Simulation summary

NiCu3Al2 (P3m1); MGGAC; density of states within about 0.4 eV of the Fermi energy 0.477 states/eV per atom
tetragonal Ag2CuTiS4 (I-42m), Cr_Ti, 1 in 4; PBEsol; density of states within about 0.4 eV of the Fermi energy 0.460 states/eV per atom
MgSc3Fe8 (R3m), neutral Mg-on-Sc antisite (next to 12 Fe, 1 Mg and 3 Sc), 36-atom cell; PBEsol; density of states within about 0.4 eV of the Fermi energy 0.913 states/eV per atom; spin polarization near E_F -3.63 %; total magnetization of the cell 31.36 μ_B; highest spin magnetic moment among all atomic sites 1.625 μ_B
trigonal IrCoPbO6 (P312), Co_i^×, 27-atom cell; r²SCAN (remark: doubtful: the cells may be in different spin or electronic states, so their differences needn't come from the stated change); density of states within about 0.4 eV of the Fermi energy 0.343 states/eV per atom